Simulation summary

When Ir3MnLa2Sb4 (space group P-4m2, tetragonal) is calculated with DFT-r2SCAN, the net magnetization is 0.4 μ_B/atom.
When KNp3O9 (space group Pm) is calculated with DFT-r2SCAN, the hull distance is 56 meV/atom, the cohesive energy E_c is 6.01 eV/atom, the density ρ is 6.42 g/cm3 and the formation enthalpy with spin-orbit coupling is -3.027 eV/atom.
When Sn3Pd4Ba2 (space group Cmce, orthorhombic) is calculated with DFT-r2SCAN, the N(E_F) including spin-orbit coupling is 0.55 per eV per atom.
We ran r2SCAN+rVV10 on Ti2SbS6 (space group C2/m, monoclinic) (remark: metallic, and in good metals electrons carry most of the heat) and found that its Pugh's ductility index (B/G) is 1.79, its P-wave velocity V_P is 4.30 km s⁻¹, its S-wave velocity V_S is 2.43 km s⁻¹, its average acoustic velocity is 2.70 km s⁻¹, its T_Debye is 291 K and its minimum lattice thermal conductivity κ_min is 0.67 W/m·K.